Computed values

Calculations on the reaction H2 → H* + H* on H/Ru(0001) (θ = 1 ML, fcc hollows) (A = 1.01 nm² per cell) with rev-vdW-DF2//r2SCAN+rVV10 (remark: not checked against measurements; the product is barely a minimum) yield an energy of the adsorbed products relative to the separated reactants of 0.80 eV.

Calculations on the reaction Mo(CO)6 → Mo(CO)5* + CO* at a full inhibitor layer of trimethoxy(propyl)silane (bound by Si(nPr)(OMe)3 → SiC5H13O2* + CH2O* + ½ H2; 2.0 per nm²), less one molecule per cell, on bare Mo(110) surface (A = 1.54 nm² per cell) with r2SCAN+rVV10 (remark: not checked against measurements; the inhibitors move aside, over an unknown barrier) yield an energy of the adsorbed products relative to the separated reactants of -6.06 eV.